| compound | symmetry | method | remark | mixing energy relative to Ag3Ga2AlSe6 and Ag3Ga2AlS6 in the I-4 structure [meV atom⁻¹] |
|---|---|---|---|---|
| Ag6Ga4Al2Se9S3 | P1, triclinic | hybrid DFT (HSE06) | doubtful: it includes the strain energy of another functional's geometry | 4.025 |